First-principles data

| Compound | Space group | Method | Result | expt. |
|---|---|---|---|---|
| Ho3SbS6 | R3, No. 146 | r2SCAN+rVV10 | volume per atom 24.8 Å3/atom | - |
| LiLa2ScS5 | Cmc21, No. 36 | GGA-PBE | net magnetic moment μ 0.00 μB/atom | - |
| LiBeBO3 | P63/m, No. 176 | r²SCAN | computed band gap 5.71 eV | - |
| Fe2O3 | C2/m | r2SCAN+U | formation energy -1.64 eV atom⁻¹ | Fe2O3 (hematite, R-3c): formation enthalpy = -822 kJ/mol |